Calculated properties

crystal & symmetry & case & method & formation enthalpy [eV atom⁻¹] \\
\hline
cubic NaPb$_8$Sn$_{18}$Te$_{27}$ & Fm$\bar{3}$m & - & r²SCAN & -0.36 \\
orthorhombic AgMg$_2$ZnGaTe$_5$ & C222$_1$ & - & r2SCAN+rVV10 & -0.62 \\
hexagonal PdCd$_2$In & P6$_3$/mmc & - & r²SCAN & -0.31 \\
rhombohedral Pt$_4$Ga$_3$Ge$_4$ & R$\bar{3}$m & - & r²SCAN & -0.45 \\
Ba3Ti2O7 & I4/mmm & no spin & r²SCAN & -3.34 \\
NaLaSiO4 & P21/c & no spin & r²SCAN & -3.18 \\
triclinic Ta$_8$Mo$_4$AsSe$_{23}$ & P1 & - & r2SCAN+rVV10 & -0.84 \\
Ag16Cd7PdGe8S32 & P1 & - & HSEsol & -0.42 \\